First-principles data

BN in Fmm2, +1.5% (010) biaxial strain by rev-vdW-DF2 => lowest Γ-point phonon frequency excluding acoustic modes (imaginary reported as negative) 749.7 cm⁻¹
Al2AsSb in P-4m2 by PET-MAD-S 1.6 (machine-learned potential) => Hill-averaged shear modulus GH 22.83 GPa, aggregate Young's modulus Y (VRH) 61.01 GPa, elastic tensor component C11 97.98 GPa, elastic tensor component C12 80.25 GPa, elastic tensor component C13 46.57 GPa, elastic tensor component C33 60.89 GPa
AgCuCl2 in R-3m by LAK => calculated band gap 0.9 eV
ScAlN2 in C2/m by MACE-MPA-0 (machine-learned potential) => V/N 10 Å³ per atom